Computed values

Q: What does r2SCAN give for the indium germanide In2Ge (P21/m, monoclinic)?
A: The crystal density is 6.51 g/cc, the cohesion energy is 2.87 eV/atom and the electronic DOS g(E_F) is 0.30 per eV per atom.